{"formula": "hexagonal Dy₃TiBi₅", "sg": "P6₃/mcm", "case": "compare: mixture", "xc": "LDA", "remark": "4f levels left out", "LDA equilibrium volume [Å³ per atom]": 25.38, "E_form calculated within the LDA [eV atom⁻¹]": -0.696}
{"formula": "rhombohedral TlLuSe₂", "sg": "R3̄m", "case": "compare: mixture", "xc": "LDA", "LDA equilibrium volume [Å³ per atom]": 25.73, "E_form calculated within the LDA [eV atom⁻¹]": -1.301}